First-principles data

Y4N3(100) surface (space group I4/mmm), 4.9 Å slab / HSE / electronic density of states near the Fermi level (within about 0.2 eV) 0.594 states/eV per atom
ZrSn2S6 (space group P-31m), isolated sheet, layer number N = 1 / LDA / VBM depth below vacuum 7.00 eV
In3P2As (space group P-4m2), Sn substituting for In (site 2 of 3), 1 in 24 / r2SCAN+rVV10 / substitution energy 1.27 eV
Au4InSn2(010) surface (space group Pbam), 5.2 Å slab / MACE-MPA-0 (machine-learned potential) / γ_surf 0.50 J/m²